DFT results

formula & system & theory & remark & average effective coordination number of Mg & mean magnesium bond length ⟨d⟩ [Å] & average Bader effective charge of Mg [e] & shortest Mg–V_O distance [Å] & mean change of the bond vectors well away from the dopants [Å] \\
\hline
isolated slab with 6 metal-atom layers built from bulk P42/nmc Hf0.5Zr0.5O2 in the (101) orientation & hkl in the 3.6 × 3.6 × 5.2 Å setting, alternating-plane Hf/Zr ordering, unpassivated, 1 Mg-substituted Hf sites and 1 O vacancy per 45 Å² cell, dopants in the first cation layer from the surface & r2SCAN+rVV10 & not checked against measurements; the doped film is only metastable & 4.2 & 2.087 & 1.72 & 4.00 & 0.01 \\